DFT results

[r2SCAN] Zn3InGa3 (space group P63/mmc): color coordinate L* = 94, CIELAB a* = 0.00, b* (CIELAB color) = 0.00, C* (CIELAB color) = 0.00